TiCrAl6 in P4/mmm by DFT (r2SCAN) → lightness (L*) 81, CIELAB a* -2, CIELAB b* 4, chroma in the CIE L*a*b* colour space 4
FrZnBP2O8 in P-1 by DFT (r2SCAN) → O 2p electron count per atom (filled states) 5.1, occupied O 2p band center relative to the valence band maximum -2.86 eV
Ga₆FeTb₄Ge₆ in Im3̄m by DFT (r2SCAN) → shear modulus μ 39.8 GPa, Young's modulus E 103 GPa, Poisson's ratio (μ) 0.29, mass density 8.09 g/cm^3, K 82.8 GPa, A^U 0.14
RhCuZn6 in Pmm2 by DFT (r2SCAN) → mean Bader basin volume V_Bader of Rh 17.5 Å³, mean Bader basin volume V_Bader of Cu 13.4 Å³, mean Bader basin volume V_Bader of Zn 12.6 Å³
BiSc₂Y₂Sb in I4mm by r2SCAN+rVV10 → ω_p 2.72 eV, Fermi velocity v_F (rms) 3.07 ×10⁵ m/s, λ × ρ_0 21.8 ×10⁻¹⁶ Ω m², lowest free-carrier plasma energy 2.06 eV, maximum plasma frequency 2.99 eV, product of resistivity and electron mean free path along the most favourable axis 17.7 ×10⁻¹⁶ Ω m²
Be₄Ni₂Si in P6₃mc by DFT (r2SCAN) → imaginary part of the interband dielectric function at 3 eV 17, imaginary part of the interband dielectric function at 5 eV 13
NiV₃P₂ in Pmc2₁ by DFT (r2SCAN) → electric field gradient (EFG) V_zz at nickel nuclei 2.13 ×10²¹ V/m², Ni quadrupolar asymmetry parameter η_Q 0.15, Ni quadrupolar coupling constant C_Q (absolute value) 8.35 MHz, highest nuclear quadrupole resonance frequency of nickel 4.19 MHz
Cu₂PO₄F in C2/c by DFT (r2SCAN) → hydrostatic pressure coefficient of the energy gap -6.0 meV/GPa, calculated derivative of the band gap with respect to ln V 0.77 eV, calculated volume deformation potential of the minimum direct band gap 0.87 eV, d ln M/d ln V 0.02, K 130 GPa
NiGeO₃ in Pmma by r2SCAN+U → hole effective mass along b 1.4 m_0, c-axis hole mass m_h,c 2.1 m_0, hole effective mass along the a axis 5.2 m_0
La3Ag2Sn in Cmmm by DFT (r2SCAN) → imaginary part of the interband dielectric function at 3 eV 11, imaginary part of the interband dielectric function at 5 eV 7.6
Pd₃Si in I4̄ by DFT (r2SCAN) → V/N 14 Å3/atom
Ga₇PtSr₂ in P4̄m2 by DFT (r2SCAN) → mean Bader basin volume V_Bader of Sr 18.8 Å³, mean Bader basin volume V_Bader of Pt 26.2 Å³, mean Bader basin volume V_Bader of Ga 20.1 Å³